Computed values

Formula & Space group & Functional & Electronic density of states near the Fermi level (within about 0.2 eV) [states/eV per atom] \\
\hline
YScAu$_{2}$Cd$_{2}$ intermetallic & P4/mmm, tetragonal & HSE06 & 0.312 \\